- BiSb3O2S4 (Cm): r2SCAN meta-GGA average Bi nearest-neighbor distance 2.380 Å, average Sb nearest-neighbor distance 2.164 Å
- Bi2O2Sr2Te3 (C2/m, no. 12): HSE06 hybrid DFT average Bi nearest-neighbor distance 2.109 Å
- Bi3O2S4Sb (Cm, no. 8): r2SCAN meta-GGA average Bi nearest-neighbor distance 2.290 Å, average Sb nearest-neighbor distance 2.022 Å